DFT results

crystal & space group & case & functional & theoretical smallest valence-to-conduction band gap at the same k-point [eV] & lab value \\
\hline
Pb$_{2}$ZrTiO$_{6}$ & P4mm & - & PBEsol & 2.796 & - \\
CsSnClI$_{2}$ & Pmmm & -0.5% strain applied along the [010] axis & GW (G₀W₀@PBE) & 2.718 & - \\
ordered AlP$_{0.5}$As$_{0.5}$ & P3m1 & - & GW (G₀W₀@LDA) & 2.437 & - \\
HfTi3O8 & C222 & +2.25% uniaxial strain along [100] & GFN1-xTB (tight binding) & 1.613 & - \\
MgZnW$_{2}$O$_{8}$ & P2 & (001)-plane biaxial strain: +2% & r2SCAN & 3.500 & - \\
Ge$_{2}$SnTiO$_{6}$ & Fm$\bar{3}$m & pressure: 3 GPa & HSE06 & 3.191 & - \\
2H delafossite AgAlO$_{2}$ & - & ε$_{biax}$ = +1.5% in the (0001) plane, all other strains zero & GW (G₀W₀@PBEsol) & 3.785 & - \\
In$_{3}$Al$_{2}$BN$_{6}$ & P3m1 & - & HSE06@PBE & 1.650 & - \\
InGa$_{4}$P$_{4}$Sb & R3m & - & HSE06 & 0.401 & - \\
LiAlO2 & R-3m & - & GW (G₀W₀@PBE) & 6.061 & - \\
ZrPtS$_{4}$ & P2/m & - & PBE0@PBE & 2.334 & - \\
BaSrZr$_{2}$O$_{6}$ & P4/mmm & - & GW (G₀W₀@PBE) & 5.022 & - \\
ordered InSe$_{0.5}$S$_{0.5}$ & P$\bar{6}$m2 & - & HSE06@PBE & 1.091 & - \\
Li2TaNbO6 & C2 & +3% uniaxial strain along [001], other dimensions held & PBEsol & 3.996 & - \\
ZrSn$_{3}$C$_{4}$ & P$\bar{4}$3m & +1.5% strain applied along the [001] axis & RPBE & 2.098 & - \\
ordered Ti$_{0.2}$Zr$_{0.8}$O$_{2}$ & I4/mmm & - & PBEsol & 1.510 & - \\
BaTiO3 & Amm2 & +3% biaxial strain in the (001) plane, other dimensions held & PBEsol & 2.591 & unstrained BaTiO3 (tetragonal, P4mm): smallest direct gap = 3.05 eV (single crystal, 298 K, from k^2 extrapolation, optical absorption edge) \\
Ba$_{2}$ZnTeO$_{6}$ & Fm$\bar{3}$m & - & LDA & 1.055 & - \\
SnSi$_{2}$O$_{6}$ & C2 & - & rSCAN & 4.187 & - \\
B3 ZnO & - & - & B3LYP & 2.365 & band gap = 3.27 eV (zinc blende) \\
beta-BeO & - & (001)-plane biaxial strain: +1% & PBEsol+D3 & 6.973 & unstrained BeO (P63mc): band gap = 10.6 eV \\
Mg$_{2}$SiO$_{4}$ & P6$_{3}$mc & - & HSE06 & 4.410 & Mg2SiO4 (forsterite, Pnma): band gap = 8.7 eV (300 K, normal-incidence specular reflectance) \\
GaAl$_{2}$As$_{2}$P & P3m1 & - & r2SCAN & 1.873 & - \\
Y$_{2}$Se$_{2}$Te & I$\bar{4}$m2 & - & LDA & 0.407 & - \\